Simulation summary

| compound | space group | functional | result |
|---|---|---|---|
| Cs₂SnSbAs | C2/m | DFT-HSE06 | calculated band gap 1.40 eV |
| lithium cadmium vanadate (LiCdVO₄) | Cmcm | TASK | calculated excess of the least direct gap over the band gap in TASK 0.00 eV |
| K2YScO4 | C2/m | DFT-r2SCAN | net moment 0.00 μB per atom |
| Ti₂ReB₂ (titanium rhenium boride) | P4/mbm | PBEsol, quasi-harmonic to first order | mean linear thermal expansion from 300 to 1000 K by PBEsol 6.7 10⁻⁶/K; mean linear thermal expansion at 300 K by PBEsol 5.4 10⁻⁶/K; mean Grüneisen parameter at 300 K by PBEsol 1.48 |